Calculated properties

Task: estimate the rev-vdW-DF2 result for La4PbGeI4 [C2/m, monoclinic].
Answer: mixing energy relative to La2PbI2 and La2GeI2 in the R-3m structure 7.509 meV per atom, VRH shear modulus G 12.68 GPa, isotropic Young's modulus in the Voigt–Reuss–Hill (VRH) scheme 32.04 GPa, highest phonon frequency at q = 0 for the cell used in the calculation 157.7 cm⁻¹ and Hill-averaged Poisson ratio 0.264